Al3O3N glass, reaction Al-O + NH3 → Al-NH2 + H-O of one molecule with one Al-O bond, at one 1.86 Å bond picked as typical, with the attacked Al bonded to 5 O and 1 N, and the leaving O to 3 Al at angles of 129° and 140° to the bond, at the transition state / r2SCAN+rVV10 (remark: a learned potential made the glass; other bonds change too) / Al···O separation of the attacked centre and the leaving atom 2.73 Å / d(Al–N) between the attacked atom and the N from the molecule 1.84 Å / r(N_mol···H_transferred) 1.09 Å / d(O_leaving–H_transferred) 1.40 Å